{"compound": "AlIn₇S₈", "space_group": "Pm", "method": "r²SCAN+rVV10", "theoretical density [g/cm³]": 4.78, "energy above the convex hull of competing phases [meV/atom]": 44, "crystal binding energy relative to isolated atoms [eV/atom]": 3.65}